DFT results

Within r2SCAN meta-GGA, Tm$_2$O$_2$CN$_2$ (space group P$\bar{3}$m1) is found to have a mean on-site interatomic force constant (IFC) for Tm of 265 N/m, a mean on-site interatomic force constant (IFC) for C of 877 N/m, a mean on-site interatomic force constant (IFC) for O of 220 N/m and a mean on-site interatomic force constant (IFC) for N of 496 N/m.